Simulation summary

r2SCAN+rVV10 predicts that the reaction C4H7O* + H2O → butanal + OH* at a full inhibitor layer of butanal (bound by butanal → C4H7O* + ½ H2; 5.6 per nm²) on TiN(100) (clean surface) (simulation cell cross-section 1.78 nm²) (remark: this method missed its lab check on layers' densities and losses) has a transition-state energy (relative to the separated reactants) of -0.37 eV and a reaction energy (from the separated reactants to the separated products, with the surface annealed) of -0.09 eV.

transition-state theory on ωB97M-V//r2SCAN+rVV10 predicts that the reaction [C4H9S]* + MoO2Cl2 → Cl* + [C4H9S]MoO2Cl at a full inhibitor layer of butanethiol (bound by BuSH + OH* → C4H9S* + H2O; 3.8 per nm²) on m-HfO₂(1̄11) with surface hydroxyls present as bridging OH (2.3 nm⁻²) and terminal OH (2.3 nm⁻²) (1.31 nm² supercell, gas pressure 10 Pa) (remark: not checked against measurements; in the adsorbed product the ligand only bridges to the surface; with estimated vibrations) has a Arrhenius activation energy of desorption of the gaseous product (400 °C) of 1.63 eV and a log10 of the rate constant of desorption of the gaseous product in s⁻¹ (400 °C) of 6.5.